Computed values

compound; system; method; remark; thin-film piezoelectric coefficient d33,f along c, substrate-clamped [pm/V]
Ga,Ta-codoped polar orthorhombic HfO2 (Pca2₁) with 12.5% Ga and 12.5% Ta on the cation sites; unstressed, one Hf24Ga4Ta4O64 special quasi-random structure, single-domain, long axis labelled 1, positive 3 along the polarization relative to the fluorite parent phase; PBEsol; "not checked against measurements; functionals disagree widely"; -4.63